## Rh2MnIn (space group P4/mmm), spins up-up-down
WC results
net magnetic moment: 0.39 μB per atom

## MnFeCo20Cu2 (space group Amm2, No. 38)
r²SCAN results
net magnetic moment: 1.73 μB per atom

## Fe2NiB (space group I-4, No. 82), -0.5% strain applied along the [001] axis
PBEsol results
net magnetic moment: 0.95 μB per atom

## Ni4B (space group R-3m, No. 166)
PBEsol results
net magnetic moment: 0.12 μB per atom

## TiAgF6 (space group P-1, No. 2)
TM results
net magnetic moment: 0.12 μB per atom

## Ca2RuBiO6 (space group Fm-3m)
r²SCAN results
net magnetic moment: 0.30 μB per atom

## Hf6VCrMn8 (space group I4/mmm, No. 139)
r²SCAN results
remark: doubtful
net magnetic moment: 0.91 μB per atom

## W5Mn3 (space group I4/mmm)
r²SCAN results
net magnetic moment: 0.58 μB per atom

## Zn2V3MnO8 (space group R-3m, No. 166), -1.5% (0001) biaxial strain
r²SCAN results
net magnetic moment: 0.71 μB per atom

## Cr3Rh7 (space group C2/m, No. 12)
PBEsol results
remark: not the ground state
net magnetic moment: 0.37 μB per atom

## DySH (space group P-6m2)
LDA (VWN) results
net magnetic moment: 1.66 μB per atom

## FeGeO2 (space group P4/nmm, No. 129)
rev-vdW-DF2 results
remark: not the ground state
net magnetic moment: 0.83 μB per atom